With r2SCAN+U, we obtain for Fe2O9W2 [Cmc21, orthorhombic] a magnetisation with non-collinear order allowed of 0.00 T and a resultant moment per magnetic site with spin orientations relaxed of 0.00 Bohr magnetons.